1. triclinic Li6CuB4O10 (#1), neutral vacant O site (Va(O)) (site 8 of 10), relative to the pure elements, supercell of 42 atoms: r2SCAN meta-GGA (remark: doubtful) formation energy 6.17 eV